According to r²SCAN, VBaS$_3$ (space group Cc, #9) (600 K) has a median speed (heat carriers along the best direction) of 1.5 km/s and a median lifetime (heat carriers along the best direction) of 0.77 ps.
According to r²SCAN, YbKSiS$_4$ (space group P2$_1$, #4) (300 K) has a median speed (heat carriers along the worst direction) of 1.4 km/s and a median lifetime (heat carriers along the worst direction) of 20 ps.